Simulation summary

r²SCAN+U predicts that NiO6PtSr2 (C2/m) has a Ni atomic magnetic moment μ(Ni) of 1.72 Bohr magnetons and a Pt atomic magnetic moment μ(Pt) of 0.64 Bohr magnetons.

r²SCAN predicts that As4EuMg5 (P-3m1) has a Eu atomic magnetic moment μ(Eu) of 6.86 Bohr magnetons.